Calculated properties

formula; symmetry; case; method; remark; result; measured
SmCo3B2; P6/mmm; -; PBEsol+SOC; -; "DOS within ~0.2 eV of EF 1.801 states/eV per atom; largest on-site spin moment 5.221 μ_B; magnitude of the largest atomic orbital magnetic moment 2.134 μ_B"; -
Ti2V3Rh; R-3m; on the lattice of Hf2V3Rh; r²SCAN+D3(BJ)-ATM; -; DOS within ~0.2 eV of EF 0.572 states/eV per atom; -
tetragonal CuSrO2; -; at 8 GPa; r²SCAN+rVV10; -; "DOS within ~0.2 eV of EF 0.168 states/eV per atom; mean Fermi speed 7.029 10⁵ m/s"; -
Sn2NbS6; R-3; -; MS1; -; DOS within ~0.2 eV of EF 0.254 states/eV per atom; -
Hf (hafnium); R-3m; -; vdW-DF-C09; -; "DOS within ~0.2 eV of EF 1.041 states/eV per atom; mean Fermi speed 3.673 10⁵ m/s"; -
Ga3Ca4Ge; Pmm2; -; vdW-DF2; -; DOS within ~0.2 eV of EF 0.636 states/eV per atom; -
Ni7Ge; P-6m2; +2.4% biaxial strain in the (0001) plane; PBEsol; -; "DOS within ~0.2 eV of EF 1.592 states/eV per atom; spin polarisation near the Fermi level -63.46 %; largest on-site spin moment 0.599 μ_B; energy relative to the unstrained structure 14.01 meV per atom; average in-plane stress (tensile positive) 8.183 GPa"; -
Mo2TiSi2C5; P3m1; -; OFR2; -; DOS within ~0.2 eV of EF 0.434 states/eV per atom; -
NiMn2PdPt2Ru2; C2/m; lattice parameters set to Fe2Pt2PdMn2Ni values; r²SCAN+rVV10; doubtful; "DOS within ~0.2 eV of EF 0.927 states/eV per atom; spin polarisation near the Fermi level 47.01 %; largest on-site spin moment 3.876 μ_B"; -
CuO2F; C2221; -; LDA; -; DOS within ~0.2 eV of EF 0.206 states/eV per atom; -
Sn2CdS3; I4/mmm; -; SCAN+rVV10; -; DOS within ~0.2 eV of EF 0.041 states/eV per atom; -
Cd4CuPd5; P4/mmm; -; r2SCAN; doubtful; DOS within ~0.2 eV of EF 0.268 states/eV per atom; -
UAsTe; P4/nmm; -; WC; -; "DOS within ~0.2 eV of EF 2.536 states/eV per atom; spin polarisation near the Fermi level 87.84 %; largest on-site spin moment 2.056 μ_B"; UAsTe (I4/mmm): ordered moment 1.29 μB (for U, neutron diffraction)
Cr2Ti; Fd-3m; at 8 GPa; r2SCAN; -; DOS within ~0.2 eV of EF 0.488 states/eV per atom; -
Ag3Ni2Y3; P-62m; biaxially strained by -1% in the (0001) plane; PBEsol; doubtful: the average over energy may be far from the value at the Fermi level itself, and can even change the other way; DOS within ~0.2 eV of EF 0.700 states/eV per atom; -
CoTi8; I4/mmm; at 12 GPa; r2SCAN; -; DOS within ~0.2 eV of EF 1.469 states/eV per atom; -